{"compound": "K₂TlAsF₆", "space_group": "#1", "method": "r2SCAN", "closest As–F contact distance [Å]": 1.78, "closest Tl–F contact distance [Å]": 2.28, "closest K–F contact distance [Å]": 2.54}
{"compound": "ThCr2Si2-type SrCo₂Si₂", "space_group": "#139", "method": "r2SCAN", "closest Co–Si contact distance [Å]": 2.24, "closest Sr–Si contact distance [Å]": 3.20}
{"compound": "Ba2AgBi3", "space_group": "Pmm2", "method": "r2SCAN+rVV10", "closest Ag–Bi contact distance [Å]": 2.78, "nearest-neighbour spacing d(Bi–Bi) [Å]": 3.12, "closest Ba–Bi contact distance [Å]": 3.68}
{"compound": "Zr₆CuBi₂", "space_group": "#189", "method": "r2SCAN", "closest Zr–Cu contact distance [Å]": 2.66, "closest Zr–Bi contact distance [Å]": 3.06}
{"compound": "Na2InUBr8", "space_group": "P2/m", "method": "r2SCAN+U", "closest In–Br contact distance [Å]": 2.63, "closest U–Br contact distance [Å]": 2.86, "closest Na–Br contact distance [Å]": 2.89}
{"compound": "CaSn₂Ge", "space_group": "#123", "method": "r2SCAN", "closest Ca–Ge contact distance [Å]": 3.23, "nearest-neighbour spacing d(Sn–Sn) [Å]": 3.23}
{"compound": "Zr₂PdCu", "space_group": "#123", "method": "r2SCAN", "closest Zr–Cu contact distance [Å]": 2.86, "closest Zr–Pd contact distance [Å]": 2.86}
{"compound": "YbSn(PO₄)₂", "space_group": "#15", "method": "r2SCAN", "closest P–O contact distance [Å]": 1.51, "closest Sn–O contact distance [Å]": 2.01, "closest Yb–O contact distance [Å]": 2.43}
{"compound": "BaPr₂FeS₅", "space_group": "#140", "method": "r2SCAN", "closest Fe–S contact distance [Å]": 2.26, "closest Pr–S contact distance [Å]": 2.82, "closest Ba–S contact distance [Å]": 3.38}
{"compound": "Rb₂HgI₂Cl₂", "space_group": "#11", "method": "r2SCAN+rVV10", "closest Hg–Cl contact distance [Å]": 2.63, "closest Hg–I contact distance [Å]": 2.71, "closest Rb–Cl contact distance [Å]": 3.26}
{"compound": "La₂MnNiSi₄", "space_group": "#38", "method": "r2SCAN", "closest Ni–Si contact distance [Å]": 2.40, "nearest-neighbour spacing d(Si–Si) [Å]": 2.40, "closest Mn–Si contact distance [Å]": 2.41, "closest La–Si contact distance [Å]": 3.18}
{"compound": "NiAu₅Zn₆", "space_group": "#71", "method": "r2SCAN", "closest Ni–Zn contact distance [Å]": 2.54, "closest Au–Zn contact distance [Å]": 2.63}
{"compound": "Sc2RuAg2", "space_group": "I4/mmm", "method": "r2SCAN", "closest Sc–Ru contact distance [Å]": 2.79, "nearest-neighbour spacing d(Ag–Ag) [Å]": 2.83}
{"compound": "Ba₅Ag₃", "space_group": "#140", "method": "r2SCAN", "nearest-neighbour spacing d(Ag–Ag) [Å]": 2.89, "closest Ba–Ag contact distance [Å]": 3.53}
{"compound": "NH₄HF₂", "space_group": "#53", "method": "r2SCAN+rVV10", "closest N–H contact distance [Å]": 1.03, "closest H–F contact distance [Å]": 1.14}
{"compound": "Sr₄Rh₂HfO₉", "space_group": "#150", "method": "r2SCAN", "closest Rh–O contact distance [Å]": 2.03, "closest Hf–O contact distance [Å]": 2.08, "closest Sr–O contact distance [Å]": 2.41}